DFT results

compound & case & theory & remark & result \\
\hline
an isolated pair of neutral H and S atoms & lowest electronic state found, head-on collision, by centre-of-mass energy & scalar-relativistic LDA & not checked against measurements & classical turning point at 1 eV 0.926 Å; classical turning point at 3 eV 0.878 Å; classical turning point at 10 eV 0.769 Å; classical turning point at 30 eV 0.615 Å; classical turning point at 100 eV 0.4092 Å; classical turning point at 300 eV 0.2357 Å \\
Tc–Rh pair (neutral atoms, isolated) & spin treatment: unrestricted, state: lowest found & scalar-relativistic CCSD(T) & unlike r2SCAN's & net number of unpaired spins at a separation of 1.8 Å 0.00 \\
zinc-blende SiGe & C–vacancy defect pair (C_Si–Va_Si), ordered compound, not a random alloy, M_tot(q = -1) = 1 μB, M_tot(q = -2) = 0 μB & DD-r2SCAN & the spin is unsure; the same atoms are lower as another defect; a lower electronic state was found; from an extrapolated curve; such barriers missed their lab check, and real ones can be far lower & classical barrier for electron capture at charge state -1 (configuration-coordinate diagram) 0.01 eV \\
amorphous Si3N4 with 4.3 NH2 and 4.3 NH per nm² & reaction N-H* + Si2Cl6 → N-SiCl3* + SiHCl3, 1.16 nm² cell & r2SCAN+rVV10 & its edge-sharing tetrahedra may be unusually reactive; one patch of a glass that a learned potential made; the slab has a lower form & length of the new Si-N bond in the product 1.68 Å \\